First-principles data

We ran HSE06 on the (C_O–La_Hf) defect complex in monoclinic HfO₂ [P2₁/c] (charge +2, spin 1/2, on the O site with 3 Hf at a mean 2.08 Å, about C1 symmetry, nucleus: O with 3 Hf at 2.05 to 2.21 Å and 1 La at 2.44 Å, 2.94 Å from the atom with the most spin) and found that its net p-electron spin within the atom's projector augmented-wave sphere is 0.014 electrons.
We ran HSE06 on Ag_Al in AlN (charge -1, spin 1/2, about C3v symmetry, nucleus: N with 3 Al at 1.86 to 1.87 Å and 1 Ag at 2.14 Å, with the most spin) and found that its net p-electron spin within the atom's projector augmented-wave sphere is 0.252 electrons.
We ran HSE06 on the (Ga_Al–Cuᵢ) defect complex in corundum (Al₂O₃) (charge 0, spin 1/2, about C3 symmetry, nucleus: O with 3 Al at 1.84 to 2.04 Å and 1 Ga at 1.92 Å, 1.92 Å from the atom with the most spin, mean of 3 alike) (remark: this charge is never the stable one) and found that its net p-electron spin within the atom's projector augmented-wave sphere is 0.025 electrons.